First-principles data

When TiSiO4 [P2] (-0.5% biaxial strain in the (001) plane) is calculated with DFT-r2SCAN (remark: doubtful), the hole mass (harmonic mean over directions) is 2.204 m_e.
When Cd3SeTe2 [Imm2, #44] (ε_biax = +1.5% in the (001) plane) is calculated with DFT-PBE, the hole mass (harmonic mean over directions) is 0.113 m_e, the energy relative to the unstrained cell is 1.878 meV/atom and the mean in-plane stress, positive in tension is 0.578 GPa.
When wurtzite CdSe [P63mc] is calculated with DFT (LDA), the hole mass (harmonic mean over directions) is 0.131 m_e. When it is measured, the hole mass is 0.6 m_e (density-of-states).
We ran SCAN on Hf2CaBaO6 [Amm2, #38] (remark: doubtful) and found that its hole mass (harmonic mean over directions) is 2.056 m_e.
When ordered Si0.5Sn0.5 [R3m, #160] is calculated with DFT-PBEsol, the hole mass (harmonic mean over directions) is 0.094 m_e.
When defect chalcopyrite Ga2HgSe4 [I-4, #82] (ε_biax = -2% in the (110) plane) is calculated with DFT-PBEsol, the hole mass (harmonic mean over directions) is 0.201 m_e, the energy relative to the unstrained cell is 5.168 meV/atom and the mean in-plane stress, positive in tension is -1.548 GPa.
When PbHfO3 [Amm2] (+2.4% biaxial strain in the (100) plane, other dimensions held) is calculated with DFT-r2SCAN, the hole mass (harmonic mean over directions) is 0.631 m_e, the energy relative to the unstrained cell is 15.78 meV/atom and the mean in-plane stress, positive in tension is 7.104 GPa.
We ran DFT-PBEsol on VGaO4 [Cmmm, #65] and found that its hole mass (harmonic mean over directions) is 1.868 m_e.
We ran DFT-PBE on K2TaNbO6 [Amm2] (remark: doubtful) and found that its hole mass (harmonic mean over directions) is 1.541 m_e.
We ran DFT-r2SCAN on nitratine (NaNO3) (P = 2 GPa) (remark: doubtful) and found that its hole mass (harmonic mean over directions) is 6.565 m_e.
When TiSiC2 [Cm, #8] (ε_biax = -2.4% in the (001) plane) is calculated with DFT-PBE, the hole mass (harmonic mean over directions) is 0.914 m_e, the energy relative to the unstrained cell is 14.55 meV/atom and the mean in-plane stress, positive in tension is -8.341 GPa.
When ZnNa2SiO4 [Pc, #7] is calculated with DFT-PBE (remark: doubtful), the hole mass (harmonic mean over directions) is 4.882 m_e.